DFT-r2SCAN predicts that RhIr5 (space group P4/mmm, #123) has a resistivity times mean free path, ρλ (along c) of 4.638 10⁻¹⁶ Ω m².

DFT-r2SCAN predicts that SnGe (space group R-3m, #166) (-2% biaxial strain in the (0001) plane) has a density of states within about 0.2 eV of the Fermi level of 0.155 states/eV per atom, a mean Fermi velocity of 5.652 10⁵ m/s, an energy relative to the unstrained cell of 8.089 meV/atom and a mean in-plane stress, positive in tension of -2.164 GPa.